Computed values

* the reaction SiClI* → SiI* + Cl* on Ni-terminated δ-Ni2Si(100) (axes b < a < c): rev-vdW-DF2 Cl-Si distance in the transition state (breaking bond) 2.40 Å, magnitude of the transition state's imaginary frequency (rigid slab) 32 cm-1, net Bader charge on the adsorbate in the transition state 0.02 e, zero-point correction to the forward barrier -0.01 eV
* surface reaction SiCl3_ads → SiCl2_ads + Cl_ads on CoSi(100), Co/Si termination: rev-vdW-DF2 Cl-Si distance in the transition state (breaking bond) 2.69 Å, magnitude of the transition state's imaginary frequency (rigid slab) 86 cm-1, net Bader charge on the adsorbate in the transition state -0.39 e, zero-point correction to the forward barrier -0.01 eV